DFT results

Within r2SCAN meta-GGA, IrCu2K2O6 (No. 12) is found to have a cell volume per atom of 13.8 Å3/atom.
Ni2CuF6 (No. 136) was studied in r2SCAN meta-GGA, where its cell volume per atom equals 11.0 Å3/atom.